Simulation summary

According to r²SCAN ΔSCF on r²SCAN+rVV10 geometries, a surface Al atom (bonded to 11 Al, and to Zn of the adsorbate; 2.3 Å below the adsorbate-free surface's top heavy atom; one of 2 alike) beside the adsorbed product of the step ZnEt* → Zn* + Et* (earlier: ZnEt2 dissociates at its bond to Et) on clean (111) surface of aluminum (surface concentration Γ = 0.91 nm⁻²) (remark: its lab check passed, but had no case like this; the product may have lower forms) has a core-level Al 2p3/2 binding energy (from the Fermi level, calibrated to one measured line) of 72.68 eV, a core-level Al 2p3/2 binding-energy shift (relative to the substrate's own line) of 0.02 eV, an initial-state part of the Al 2p3/2 shift (relative to the substrate's own line) of 0.00 eV and a final-state (screening) part of the Al 2p3/2 shift (relative to the substrate's own line) of 0.02 eV.
According to HSE06 ΔSCF on r²SCAN+rVV10 geometries, a surface Al atom (bonded to 5 O, and to Cl of the adsorbate; 1.6 Å below the adsorbate-free surface's top heavy atom) beside reacted SiMe3Cl (split into C3H9Si (on O) and Cl (on Al)) on α-Al2O3 with a hydroxylated (1-102) facet carrying terminal OH at 4.1 nm⁻² and bridged OH at 4.1 nm⁻² (surface concentration Γ = 0.82 nm⁻²) (remark: its lab check passed, but had no case like this; its calibration, in a metal, may not carry over; other products may be lower) has a core-level Al 2p3/2 binding energy (from the vacuum level of the adsorbate-free surface, calibrated to one measured line) of 79.16 eV.